First-principles data

Au3Ag2S3 (space group C2, #5); r2SCAN+rVV10; E_f: 0.0 eV atom⁻¹
Co5Hf (space group F-43m, #216); r²SCAN; E_f: -0.1 eV atom⁻¹
AgRhCa2 (space group Fm-3m, #225); r²SCAN; E_f: -0.3 eV atom⁻¹
Zr3S4 (space group P-1, #2); r²SCAN; E_f: -1.8 eV atom⁻¹
AuIrSc2C (space group P4/mmm, #123); r²SCAN; E_f: -0.8 eV atom⁻¹
NpLa2NaO6 (space group P2_1/c, #14); r2SCAN+U; E_f: -3.3 eV atom⁻¹
Li6CuF8 (space group I4/mmm); r2SCAN+U; E_f: -2.9 eV atom⁻¹
RhBaK2O4 (space group I-4m2, #119); r²SCAN; E_f: -1.7 eV atom⁻¹
CsPb(BF4)Cl2 (space group P-4m2); r²SCAN; E_f: -2.6 eV atom⁻¹
Rb2MgZnF6 (space group P4/mmm); r²SCAN; E_f: -3.2 eV atom⁻¹
Zn3Sr4Si5 (space group P-6m2, #187); r²SCAN; E_f: -0.5 eV atom⁻¹
Pt3Ti2Zr3 (space group P6_3/mcm, #193); r²SCAN; E_f: -1.0 eV atom⁻¹
Bi2Zr3HfP2 (space group P3m1, #156); r²SCAN; E_f: -1.1 eV atom⁻¹
O (space group P4_2/mnm, #136); r2SCAN+rVV10; E_f: -0.1 eV atom⁻¹
Hf6CrSn2 (space group P-62m); r²SCAN; E_f: -0.2 eV atom⁻¹
PuAgLi2Cl8 (space group P-1, #2); r2SCAN+rVV10; E_f: -1.7 eV atom⁻¹
C11H9ClCuN9 (space group P2_1/m, #11); r2SCAN+rVV10; E_f: 0.1 eV atom⁻¹
Mg15Sb (space group P-6m2, #187); r²SCAN; E_f: 0.0 eV atom⁻¹
PtCoMnTi (space group Pmmm, #47); r²SCAN; E_f: -0.6 eV atom⁻¹
MgFeGeO4 (space group Imma); r2SCAN+U; E_f: -2.2 eV atom⁻¹
C10H11NO2 (space group P2_1, #4); r2SCAN+rVV10; E_f: -0.2 eV atom⁻¹
Ga12PdGd4 (space group Im-3m, #229); r²SCAN; E_f: -0.6 eV atom⁻¹
Sr2Pd3In (space group R-3m); r²SCAN; E_f: -0.7 eV atom⁻¹
FeSbO2Br (space group P2_1, #4); r2SCAN+U+rVV10; E_f: -1.3 eV atom⁻¹
cementite (Fe3C) (space group Pnma); r²SCAN; E_f: 0.2 eV atom⁻¹ [experiment: formation enthalpy 20.92 kJ/mol (298 K)]
PtRbAtO6 (space group P312, #149); r²SCAN; E_f: -0.7 eV atom⁻¹
AcNa4O4 (space group C2/m, #12); r²SCAN; E_f: -1.9 eV atom⁻¹
Sc2Ni3Ga (space group P63/mmc); r²SCAN; E_f: -0.6 eV atom⁻¹
Zn5Au4Ag2 (space group C2/m, #12); r²SCAN; E_f: -0.1 eV atom⁻¹
CuSO4 (space group Pban, #50); r2SCAN+U+rVV10; E_f: -1.2 eV atom⁻¹ [experiment: CuSO4 (chalcocyanite, Pnma): formation enthalpy -184.36 kcal/mol]
Cu2RhBa8 (space group C2/m, #12); r2SCAN+rVV10; E_f: 0.0 eV atom⁻¹
Ni7GeP2 (space group I4/mmm, #139); r²SCAN; E_f: -0.4 eV atom⁻¹